Calculated properties

harmonic transition-state theory on optB88-vdW//rev-vdW-DF2 gives the conversion of adsorbed CH3C(C)C(CH)CH3 and adsorbed oxygen into adsorbed CH3C(C)C(C)CH3 and adsorbed OH on Ru(10-11) (remark: the same calculation in rev-vdW-DF2 missed its lab check on barriers) a log10 of the forward rate constant in s⁻¹ at 200 °C, per site at unit coverages of -0.7, a log10 of the forward rate constant in s⁻¹ at 300 °C, per site at unit coverages of 1.8, a log10 of the forward rate constant in s⁻¹ at 400 °C, per site at unit coverages of 3.5 and a log10 of the reverse rate constant in s⁻¹ at 300 °C, per site at unit coverages of 2.2.